crystal  method  relative energy (starting structure = 0) [eV]
Si: silicon with 1 F, 1 Sb and 1 Si added, structure 114e1d  Ours   (PBEsol)  -0.14